Calculations on the (F_C + F_i) complex in 4H-SiC (4H polytype, charge +1, spin 1/2, on the quasi-cubic site of C, about C1 symmetry, nucleus: Si with 4 C at 1.89 to 1.91 Å, 3.26 Å from the atom with the most spin) with hybrid DFT (HSE06) (remark: probably depends on the cell's size; the isotropic part lacks core polarization) yield a smallest-magnitude principal value of the ²⁹Si hyperfine tensor of -131 MHz, an intermediate-magnitude principal value of the ²⁹Si hyperfine tensor of -131 MHz and a ²⁹Si HF tensor principal value Aii (largest in magnitude) of -132 MHz.